Calculated properties

A (0001) slab of hexagonal Co$_{3}$Ta [P6$_{3}$/mmc] (10.3 Å film) was studied in DFT-HSE06, where its near-Fermi-level density of states (DOS, window half-width ≈ 0.2 eV) equals 0.206 states/eV per atom, its electron spin polarization in an energy window around E$_{F}$ equals 26.17 % and its largest local magnetic moment (spin contribution) equals 1.745 μ_B.